Calculated properties

| Formula | Space group | Case | Theory | Remark | Result |
|---|---|---|---|---|---|
| 1.6 O per nm² adsorbed on Ge(100)-(2×1) with both atoms of every dimer singly capped by H | - | 1.28 nm² cell | r²SCAN+rVV10 | a rebuilt layer, which a real surface needn't reach; from a provisional projection | bond-averaged O-Ge ICOHP for added O atoms with Ge coordination number 2 -7.15 eV; ICOBI_avg (O–Ge) for added O with 2 O–Ge bonds 0.79 |
| CH3 adsorbed on CO-precovered Ru(10-15) with 8.9 CO per nm² | - | 1.35 nm² cell | RPBE//rev-vdW-DF2 | the same calculation in rev-vdW-DF2 missed its lab check on clean surfaces; the layer rearranges into a higher form than its reference, and a lower one may exist; the search may have missed a lower arrangement of the layer | adsorption energy E_ads (negative = bound) -0.73 eV; coverage-induced change in adsorption energy from the clean surface (positive if weaker) 1.39 eV |
| gas-phase ion-pair formation e⁻ + BMe2(hfac) → BMe2⁺ + hfac⁻ + e⁻ | - | hfac: hexafluoroacetylacetonato | ωB97M-V//ωB97X-D3(BJ) | not checked against measurements | thermochemical threshold at 0 K 7.54 eV |
| second intermediate in the aqueous cleavage of the Si-H bond of SiF3-H by OH⁻ with N(CH3)4⁺ | - | 3 further explicit waters, etchant at 1 mol/L, its parts already together, associative path; at this point: adduct | B3LYP-D4/C-PCM | - | length of the Si–H bond to the leaving group 1.501 Å |
| bixbyite yttrium oxide | - | silicon-for-yttrium substitution, charge +2, spin 1/2, on the Y site with 6 O at a mean 2.28 Å, about C1 symmetry, nucleus: Y with 6 O at 2.19 to 2.43 Å, 2.31 Å from the atom with the most spin | DD-PBE0 on HSE06 geometries | the isotropic part lacks core polarization | A_iso(⁸⁹Y) 5.35 MHz; Y-89 axial HFCC b (A∥ = a_iso + 2b) 0.20 MHz |
| m-zirconia | - | niobium-for-zirconium substitution, charge 0, spin 1/2, about C1 symmetry, nucleus: O with 2 Zr at 2.07 to 2.08 Å and 1 Nb at 2.08 Å, 2.08 Å from the atom with the most spin | DFT-HSE06 | - | isotropic ¹⁷O hyperfine constant A_iso 2.41 MHz; ¹⁷O dipolar hyperfine coupling T (A∥ = a_iso + 2T) -2.07 MHz; ∫(ρ↑ − ρ↓) dV over the atom's Voronoi cell 0.014 electrons; PAW-sphere p spin population of the atom -0.002 electrons |
| Si3H8* → SiH3SiH2SiH2* + H* on I-precovered, Si-terminated Mo3Si(110) (5.9 I/nm²) | - | 1.35 nm² cell | harmonic transition-state theory on RPBE//rev-vdW-DF2 | the barrier may be far too high, as the top wasn't joined to the reactant; getting through the layer probably has a higher barrier; no saddle, as the path falls straight to the products | log₁₀(k_−1/s⁻¹), reverse step, per site with θ = 1 for each reacting adsorbate, T = 300 °C 10.3; log10 γ (reaction probability per gas-phase collision with the surface, no blocking by the layer, 300 °C) -21.4 |
| gaseous SiCl(NH2)2 | - | name: diamidochlorosilicon | binary-encounter-Bethe (BEB) theory on G0W0 levels//ωB97X-D3(BJ) | not checked against measurements | Maxwellian electron-impact ionization rate coefficient at Te = 2 eV 4.7e-16 m³/s; Maxwellian electron-impact ionization rate coefficient at Te = 3 eV 3.3e-15 m³/s; Maxwellian electron-impact ionization rate coefficient at Te = 5 eV 1.9e-14 m³/s; Maxwellian electron-impact ionization rate coefficient at Te = 10 eV 9.2e-14 m³/s |
| homogeneous gas-phase ligand metathesis Si(OCH3)4 + SiH3N(CH3)2 → Si(N(CH3)2)(OCH3)3 + SiH3OCH3 | - | - | ωB97M-V//ωB97X-D3(BJ) | not checked against measurements | enthalpy of reaction at 298 K 5.0 kJ/mol; molar Gibbs energy change on reaction at 100 °C and a pressure of 1 bar 3.3 kJ/mol; molar Gibbs energy change on reaction at 200 °C and a pressure of 1 bar 2.7 kJ/mol; molar Gibbs energy change on reaction at 300 °C and a pressure of 1 bar 2.1 kJ/mol; molar Gibbs energy change on reaction at 400 °C and a pressure of 1 bar 1.5 kJ/mol |
| zinc-blende gallium antimonide | - | vanadium-for-gallium substitution, net spin 2 μB at charge 0 and 3 μB at charge -1 | DFT-r2SCAN | one charge would lose its carrier to a band; such barriers missed their lab check, and real ones can be far lower | classical thermal barrier for electron capture from the 1D configuration-coordinate model, starting charge state 0 0.09 eV; Marcus barrier for conduction-band electron capture by the 0 charge state 0.09 eV; Marcus barrier for hole capture in charge state -1 0.34 eV |
| amorphous oxide of In and Zn in the atomic ratio 1:5 | - | O atom (neighbours In at 2.01 Å (which has 4 O), Zn at 2.01 Å (4 O), Zn at 2.12 Å (4 O), Zn at 2.27 Å (4 O); 2.29 Å from the defect) at an O vacancy (charge 0; the missing O was bonded to 1 In and 3 Zn; nearest metals Zn at 1.7 Å, Zn at 1.9 Å, Zn at 2.0 Å, In at 2.6 Å and Zn at 3.1 Å) | HSE06 ΔSCF on r²SCAN geometries | not checked against measurements; a learned potential made the glass; it may ionize in a larger cell | O 1s BE shift vs. mean O BE of the defect-free film -0.37 eV |
| interfacial V in the Mo(110)/SiO2(0001) coincidence interface (crystalline SiO2, α-quartz structure, O-terminated) | - | most stable site, one solute atom per 1.19 nm², matched at 17:6 surface cells, rotated by 4.7°, SiO2 strained by -0.9% and -4.3% | DFT-r2SCAN | an idealized interface, with no sites tried inside the SiO2; the partner has distorted | d_min(V-O) at the V solute 1.97 Å; d_min(V-Mo) at the V solute 2.57 Å; d_min(V-Si) at the V solute 2.70 Å; Bader charge of the V solute 0.96 e; atomic magnetic moment of the V solute, Hirshfeld partitioning 0.00 μ_B; atomic volume of the V solute (Voronoi) 14.1 Å^3 |
| β-PbF2(111) | - | reaction Pb* + 2 F* + 2 Hacac(g) → Pb vacancy + Pb(acac)2(g) + 2 HF(g) at a top Pb atom (originally bonded to 7 F), 1.35 nm² cell | rev-vdW-DF2//r²SCAN+rVV10 | r2SCAN+rVV10 missed its lab check on which materials etch; may include a rearrangement of the surface; the vacancy's form may be peculiar to r2SCAN+rVV10 | ΔE_rxn per atom removed (overall reaction) 3.13 eV |
| entrance complex for the RuH(PF3)4 + HCl abstraction channel of the gas-phase Cl + RuH2(PF3)4 reaction | - | doublet | PBE0-D3(BJ)//ωB97X-D3(BJ) | not checked against measurements | enthalpy relative to the separated reactants at 298 K -55.8 kJ/mol |
| orthorhombic molybdenum mononitride | Pnma | zirconium diffusing by the vacancy mechanism, on Mo's site, paired with a vacancy of Mo, axes b < c < a, rich limits set by the pure elements or spontaneous vacancies, ignoring other compounds | DFT-r2SCAN | this method missed its lab check; the perfect host can distort, which makes this less sure; a structure wasn't relaxed in its final electronic state; diffusion in real samples may be far faster | activation energy of diffusion with equilibrium vacancies, Mo-rich 3.57 eV; activation energy of diffusion with equilibrium vacancies, N-rich 2.54 eV |
| gas-phase dissociative ionization e⁻ + CrO2(NEtMe)2 → CrO(NEtMe)2⁺ + O + 2 e⁻ | - | - | r²SCAN-D4//ωB97X-D3(BJ) | not checked against measurements; the double hybrid and the other functionals disagree | thermochemical threshold at 0 K 12.34 eV |
| α-cristobalite SiO2(101) with 4.9 single silanols per nm² | - | O atom (in C6H18N3O3Zr; bonded to H and O; donating an H bond to O) of the adsorbed product of the step O-Zr(NMe2)3* + O3 → O-Zr(NMe2)2(NMeCH2-OOOH)* (earlier: Zr(NMe2)4 binds at O-H and loses NMe2 as HNMe2), coverage 0.61 per nm² | PBEsol ΔSCF on r²SCAN+rVV10 geometries | its lab check passed, but had no case like this; the product may have lower forms; less sure, as electrons probably drifted into a level that the hole pulls down | O 1s core ionization energy (relative to the vacuum level of the surface with no adsorbate, calibrated using one experimental peak) 539.23 eV; O 1s core-level shift with respect to the substrate line 1.29 eV |
| reaction Ni(tmeda)Cl* + AlH(CH3)2Cl* → NiH(tmeda)Cl* + Al(CH3)2Cl* on Al-terminated NiAl(100) | - | tmeda: tetramethylethylenediamine | harmonic transition-state theory on optB88-vdW//rev-vdW-DF2 | the same calculation in rev-vdW-DF2 missed its lab check on barriers; the barrier may be far too high, as the path may not begin at the reactant's lowest pose; no saddle, as the path falls straight to the products | log₁₀(k_−1/s⁻¹), reverse step, per site with θ = 1 for each reacting adsorbate, T = 300 °C 5.9 |
| amorphous InGaZnO_x (In/Ga/Zn molar ratio 1/3/6) | - | O atom (bonded to 1 In and 2 Zn; 2.74 Å from the defect) at an O vacancy (charge +2; the missing O was bonded to 4 Zn; nearest metals Zn at 2.1 Å, Zn at 2.6 Å, Zn at 2.8 Å, Zn at 2.9 Å and Ga at 3.5 Å) | LAK on r²SCAN geometries | such values missed their lab check; a learned potential made the glass | ¹⁷O NMR quadrupolar coupling parameter C_Q 3.92 MHz |
| beta-Ga2O3 | C2/m | Zn on Ga's site next to a vacancy of O, charge 0, spin 1/2, on the O site with 3 Ga at a mean 1.91 Å and the Ga site with 6 O at a mean 2.00 Å, about C1 symmetry, nucleus: Ga with 3 O at 1.84 to 1.88 Å, with the most spin | PBEsol on HSE06 geometries | this charge is never the stable one | ⁶⁹Ga quadrupolar coupling constant CQ 26.4 MHz; ∫(ρ↑ − ρ↓) dV over the atom's Voronoi cell 0.374 electrons |
| aluminum diffusion along the CSL heterointerface of Cu(111) and W(110) | - | matched at 10:8 surface cells, rotated by 5.3°, W strained by -0.3% and -2.3% | DFT-PBEsol | the same calculation in r2SCAN missed its lab check; an idealized interface | Al_Cu–V_Cu pair migration barrier along [-101] 1.02 eV; Al_Cu–V_Cu pair migration barrier along [1-21] 0.94 eV |
| wurtzite ZnO(0001) sandwiched between short-circuited N-terminated WN(0001) electrodes | - | 8 cation planes thick, NiAs-type WN strained to fit the film, abrupt single-domain model, planes counted from the interface that the polarization points away from | r²SCAN+rVV10 | not checked against measurements; an electrode reconstructed | DOS(EF) of cation plane 1 0.013 per eV per cation; DOS(EF) of cation plane 2 0.00073 per eV per cation; DOS(EF) of cation plane 3 0.00016 per eV per cation; DOS(EF) of cation plane 4 0.00012 per eV per cation; DOS(EF) of cation plane 5 0.00040 per eV per cation; DOS(EF) of cation plane 6 0.0017 per eV per cation |
| P21/c ZrO2 with 6.25% of the cations replaced by Y and 3.12% by W | - | stress-free, one quasi-random Zr29Y2WO64 cell | HSE06 on r²SCAN+rVV10 geometries | not checked against measurements | highest occupied level relative to that of the polar Pca2_1 phase, aligned at the anions -0.02 eV; lowest unoccupied level relative to that of the polar Pca21 phase, aligned at the anions -0.08 eV |
| cubic boron nitride | F-43m | beryllium-for-boron substitution next to an interstitial hydrogen atom, charge -1, spin 1/2, about C3v symmetry, nucleus: N with 4 B at 1.56 to 1.58 Å, 3.09 Å from the atom with the most spin, mean of 3 alike | r²SCAN on HSE06 geometries | this charge is never the stable one; in a test radical the isotropic part was over 25% off the all-electron value | a_iso(¹⁴N) 8.22 MHz; axial part b of the ¹⁴N hyperfine interaction (A∥ = a_iso + 2b) 0.21 MHz |
| substitutional P replacing one Ti atom at a depth of 0.2 Å beneath the TiN(100) surface | - | P relaxes off the site | RPBE on rescaled rev-vdW-DF2 geometries | the same calculation in rev-vdW-DF2 missed its lab check on pure metals | reaction energy of P-for-Ti substitution by PH3 gas, with 3/2 H2(g) and solid Ti as by-products 3.69 eV; impurity segregation energy, E(this site) − E(same site type 4.2 Å deep) -2.15 eV |
| cubic MgZn3Se4 | P-43m | bismuth-for-magnesium substitution, an ordered alloy | DD-RSH-CAM | this charge state isn't settled | dNN(Bi–Se) at q = +2 2.71 Å; Bi displacement from the ideal lattice site, charge state +2 0.01 Å |
| diffusion of subsurface H toward the Mo(100) surface | - | the most weakly bound atom of an adsorbed layer of 15.1 H atoms/nm² (12 per cell), with the others left on the surface, from its most stable site up to 2.15 Å deep to that on the surface | BEEF-vdW on rescaled rev-vdW-DF2 geometries | not checked against measurements | overall classical barrier height (ZPE excluded) 0.16 eV |
| oxygen vacancy near the interface between Al2O3 and As-terminated In0.5Ga0.5As(001) | - | 1.8 Å into the amorphous Al2O3 from interface 1, the upper As-terminated (001) face of In0.5Ga0.5As against Al2O3, total charge +2, reaction: H in the O vacancy + H on a nearby anion → the vacancy + H2 | r²SCAN + harmonic transition-state theory | one path at one site in one model; the H2 is bound to the site; the reactants have a lower arrangement; only H's modes are counted, with one too many at the saddle; no tunnelling; not checked against measurements | forward-rate isotope ratio, H over D, at T = 125 °C 1.9; forward-rate isotope ratio, H over D, at T = 400 °C 1.4 |
| aqueous cleavage of the Si-O bond of Si(OH)3-OH by water (helped by acetic acid) | - | 3 further explicit waters, etchant at 1 mol/L, associative path | PBE0-D3(BJ)/SMD//B3LYP-D4 | this method missed its lab check; the change with temperature is unreliable | log₁₀(k_TST/s⁻¹) per bond (80 °C, [etchant] = 1 M) 1.7 |
| 4H-SiC | P63mc | Ta on Si's site, 4H polytype, charge -1, spin 1, on the quasi-cubic site of Si, about C3v symmetry, nucleus: C with 3 Si at 1.83 to 1.84 Å and 1 Ta at 2.07 Å, 2.07 Å from the atom with the most spin, mean of 3 alike | r²SCAN on HSE06 geometries | rough, as it's sensitive to the k-mesh; in a test radical the isotropic part was over 25% off the all-electron value | carbon-13 contact hyperfine coupling -2.86 MHz; dipolar ¹³C hyperfine coupling constant T (A∥ = a_iso + 2T) 1.20 MHz |
| luzonite Ga3AlAs4 | P-43m | interstitial molybdenum atom, an ordered alloy, with the pure elements as reservoirs | rev-vdW-DF2 with HSE06 band edges | a lower state may be missing; not checked against measurements | defect formation energy at mid-gap 3.51 eV; most stable charge state with the Fermi level at midgap 0.00 e |
| rutile (titanium dioxide) | - | fluorine-for-oxygen substitution next to a magnesium-for-titanium substitution, charge 0, spin 1/2, about C1 symmetry, nucleus: O with 3 Ti at 1.93 to 2.00 Å, 2.71 Å from the atom with the most spin, mean of 2 alike | DD-PBE0 on HSE06 geometries | this charge is never the stable one | isotropic ¹⁷O hyperfine constant A_iso -3.33 MHz; ¹⁷O dipolar hyperfine coupling T (A∥ = a_iso + 2T) -4.91 MHz; eQV_zz/h at the ¹⁷O nucleus 1.34 MHz; ∫(ρ↑ − ρ↓) dV over the atom's Voronoi cell 0.027 electrons |